compound; system; functional; remark; result
(101) surface of α-cristobalite SiO2 with 4.9 Q³ silanols/nm²; "band of the bend of OH bonded to Si (mixed with the Si-O stretch of OH bonded to Si; motion of the slab's own bonds; the lower in wavenumber of 2 such; one mode per cell) at the reacting site before the step O-SiMe3* + WF6 → O-WF5* + SiMe3F (earlier: SiMe3(NMe2) binds at O-H and loses NMe2 as HNMe2), 1.6 nm² cell"; GGA-PBEsol; "not checked against measurements; rough, from few k-points"; infrared intensity (per cell, summed over both in-plane directions) 170 km/mol
silicon (111) surface terminated with one OH group per outermost atom; "band of the bend of OH bonded to Si (mixed with the motion of the slab's own bonds; Si-O stretch of OH bonded to Si; 8 modes per cell) at the reacting site before the step O-H* + HfCl4 → O-HfCl3* + HCl, 1.2 nm² cell"; r2SCAN+rVV10; "not checked against measurements; an idealized termination"; infrared intensity (per cell, field normal to the surface) 270 km/mol